DFT results

rMS-RPBEl predicts that calcium disulphide (CaS2) [I4/mcm, no. 140] has a calculated bandgap of 1.66 eV.
N12-SX gives AuFeF6 [R-3, no. 148] ((10-10) biaxial strain, ε = -1.6%) a calculated bandgap of 2.44 eV.
r2SCAN predicts that Ba2Ga2TaNbO10 [P-1] (+1.2% biaxial strain in the (001) plane) has a calculated bandgap of 3.61 eV.
HISS predicts that cubic barium titanium oxide [Pm-3m, no. 221] has a calculated bandgap of 3.99 eV. When it is measured, the band gap is 3.41 eV (thermal gap from high-temperature equilibrium conductivity (above 600 C), conductivity minimum vs PO2).